DFT results

When HfNiSi (I4/mmm, No. 139) is calculated with DFT (PBEsol), the density of states within about 0.2 eV of the Fermi energy is 0.629 states/eV per atom, the Voigt–Reuss–Hill shear modulus is 105.1 GPa, the E_Hill is 263.7 GPa, the elastic constant C11 is 278.6 GPa, the elastic constant C12 is 121.9 GPa and the elastic constant C13 is 116.4 GPa. When Ni₈Al₃B (P422, No. 89) is calculated with MS1, the cell volume per atom is 11.1 Å^3/atom.